{"compound": "CeTa₃S₆", "space_group": "R32, rhombohedral", "method": "HSE06", "theoretical band gap [eV]": 1.19}
{"compound": "tetraarsenic trisulfide", "space_group": "R3m, rhombohedral", "method": "DD-r2SCANH with spin-orbit coupling", "theoretical band gap [eV]": 3.04}
{"compound": "Ag₃B₅O₉", "space_group": "P2₁2₁2₁, orthorhombic", "method": "HSE06", "theoretical band gap [eV]": 3.28}
{"compound": "Mg3GeTe", "space_group": "R3m", "method": "HSE06", "theoretical band gap [eV]": 1.13}